Simulation summary

| Compound | System | Method | Remark | Local moment on the Ni atom (charge +3, in its PAW sphere) [μB] | Local moment on the Ni atom (charge +2, in its PAW sphere) [μB] | Local moment on the Ni atom (charge +1, in its PAW sphere) [μB] |
|---|---|---|---|---|---|---|
| hafnon (HfSiO4) | Ni interstitial (Ni_i) | r2SCAN meta-GGA | a lower state may be missing | 0.84 | 1.58 | 0.90 |